Computed values

* niobium arsenide in I4₁md, tetragonal, suspended (112)-oriented film, 1.13 nm in thickness,, 10-atomic-layer slab, asymmetric termination, ordered O adsorption on the Nb-terminated top side at a coverage of 3.2 × 10¹⁴ atoms/cm²: r2SCAN (remark: magnetic here, unlike the bulk, perhaps spuriously) O height above the topmost atom of the film 1.22 angstrom, d_min(O_ads–Nb) 1.93 angstrom